DFT results

According to PBEsol on HSE06 geometries, interstitial carbon in monoclinic ZrO₂ (charge +3, spin 1/2, about C1 symmetry, nucleus: Zr with 7 O at 2.03 to 2.25 Å and 1 C at 2.65 Å, 2.65 Å from the atom with the most spin) (remark: this charge is never the stable one; the isotropic part is numerically unsure by about 3 MHz; the isotropic part lacks core polarization) has a ⁹¹Zr Fermi contact term A_iso of -11.3 MHz.